1. Heusler Ni$_{2}$ZnGe: OFR2 volume 11.7 Å³/atom
2. CsGaAl$_{2}$As$_{2}$Te$_{2}$ in I$\bar{4}$m2: HSE06+D3 volume 28.0 Å³/atom